Calculated properties

C12H26Cl2N2O4Pd (P-1)
functional: r2SCAN+rVV10
electron density of states mass: 10 m_e
effective density of conduction states at 300 K: 8e+20 per cm³
distance to the next conduction band: 2.88 eV
hole mass: 37 m_e
hole density of states mass: 13 m_e
effective density of valence states at 300 K: 1.2e+21 per cm³

monoclinic Sr(BF4)2 (C2/m)
functional: r²SCAN
mean Bader charge (Sr): 1.81 e
mean Bader charge (B): 2.52 e
mean Bader charge (F): -0.86 e